[r2SCAN] Nb₄GeC₂P in P6̄m2: first-neighbor distance r(Nb–C) = 2.21 Å, first-neighbor distance r(Nb–P) = 2.57 Å, first-neighbor distance r(Nb–Ge) = 2.71 Å
[r²SCAN+U] Ra4LuMn3O12 in R-3m: first-neighbor distance r(Mn–O) = 1.86 Å, first-neighbor distance r(Lu–O) = 2.19 Å, first-neighbor distance r(Ra–O) = 2.91 Å
[r2SCAN] PaGe₃ in Pm3̄m: C_abs/V of a small sphere in water (400–700 nm) = 11 μm²/μm³, C_abs/V of a small sphere in water (700–1350 nm) = 5.1 μm²/μm³
[r2SCAN] CaY₅Al₄ in P4/mmm: E_form = -0.33 eV per atom
[r²SCAN+rVV10] Ba₂GdAlSe₅ in P1̄: ΔE_hull = 0.0 meV/atom, cohesive energy per atom = 4.92 eV per atom, mass density = 5.36 g cm⁻³
[r2SCAN] Cs2ReH9 in P-62m: E_form = -0.33 eV per atom
[r²SCAN+U] Cs₃LiFeO₄ in Cc: ΔE_hull = 10 meV/atom, mass density = 4.71 g cm⁻³
[r2SCAN] Pd4Pt5Ag2 in C2/m: interband ε2 at 0.5 eV = 151, interband ε2 at 0.75 eV = 93, interband ε2 at 1 eV = 62, interband ε2 at 1.25 eV = 43, interband ε2 at 1.5 eV = 30, interband ε2 at 2 eV = 20
[HSE06] PuI₃ (plutonium(III) iodide) in Cmcm: calculated minimum direct band gap = 1.99 eV
[HSE06] Ba₄PdTaO₈ in Cmmm: calculated E_gap = 2.36 eV
[r²SCAN+rVV10] Cs₂GdScS₄ in P3̄m1: in-plane (ab) hole effective mass = 1.9 m₀, effective mass of holes in the c direction = 2.3 m₀
[r2SCAN] YTi2 in Cmcm: interband ε2 at 0.5 eV = 62, interband ε2 at 0.75 eV = 42, interband ε2 at 1 eV = 27, interband ε2 at 1.25 eV = 24, interband ε2 at 1.5 eV = 29, interband ε2 at 2 eV = 24
[r2SCAN] CsMg₂Zn₂P₃ in P4̄m2: average Bader volume of Cs = 37.3 Å³, average Bader volume of Mg = 6.1 Å³, average Bader volume of Zn = 16.2 Å³, average Bader volume of P = 34.4 Å³
[r2SCAN] Ca2CuF6 in Cmce: μ_Cu = 0.77 μ_B
[r2SCAN] TaFe₄Zn in F4̄3m: first-neighbor distance r(Fe–Fe) = 2.37 Å, first-neighbor distance r(Fe–Zn) = 2.79 Å, first-neighbor distance r(Ta–Fe) = 2.79 Å
[r2SCAN] Sc₂Fe₃Ge in P6₃/mmc: interband ε2 at 3 eV = 14, interband ε2 at 5 eV = 10
[r2SCAN] BaTcF₆ in R3̄: μ_Tc = 1.73 μ_B, μ_F = 0.07 μ_B
[r²SCAN+U] TiV₃O₈ in Cc: incompressibility = 169 GPa
[r²SCAN+U] Sr4CmTi5O15 in C2/m: net magnetisation = 6.07 μB per formula unit, μ_0M_s = 0.24 T, electron spin polarisation at εF = -62 %
[r²SCAN+rVV10] Cs₂TiI₅Br in I4mm: n(Cs 5p) per atom summed over filled states = 6.0, occupied Cs 5p band center relative to the valence band maximum = -7.52 eV, n(Ti 3d) per atom summed over filled states = 2.6, occupied Ti 3d band center relative to the valence band maximum = -2.51 eV, n(I 5p) per atom summed over filled states = 5.4, occupied I 5p band center relative to the valence band maximum = -1.60 eV
[r2SCAN] Tb₂Fe₁₇C₃ in R3̄m: E_form = -0.06 eV per atom
[r2SCAN] Y₅PtAu₄ in P4/mmm: bulk resistivity times mean free path along the axis where the product is largest = 16.9 ×10⁻¹⁶ Ω m²
[r2SCAN] Sr3In2Al2 in C2/m: n(In 5s) per atom summed over filled states = 1.4, normalized first moment of the occupied In 5s projected density of states about EF = -5.18 eV, n(In 5p) per atom summed over filled states = 2.7, normalized first moment of the occupied In 5p projected density of states about EF = -1.29 eV, n(Al 3p) per atom summed over filled states = 2.7, normalized first moment of the occupied Al 3p projected density of states about EF = -1.92 eV
[r2SCAN] SrMg₂Ag₂ in I4/mmm: ε′(633 nm) = -16, absorptive part ε2 of the complex permittivity for 633 nm light = 5.2